Simulation summary

C interstitial at the coincidence-site-lattice interface between Al3Sc(111) and N-terminated TaN(0001) with the WC structure, solute coverage 1 atom per 0.87 nm², 1:4 coincidence cell, 0° rotation, TaN strained -1.6% and -1.6% / GGA-PBEsol (remark: not checked against measurements; an idealized interface, with no sites tried inside the TaN) / energy of the solute at its most stable segregation site minus that at an interstitial site in bulk Al3Sc -0.08 eV